first-order quasi-harmonic phonons in HSE06 (with r²SCAN's k-mesh correction) run on alpha-AgGaO2 (space group R-3m) finished: HSE06 minimum directional coefficient of thermal expansion α_min at 300 K = 4.4 ppm/°C, largest absolute linear thermal expansion coefficient at 300 K (HSE06) = 10.2 ppm/°C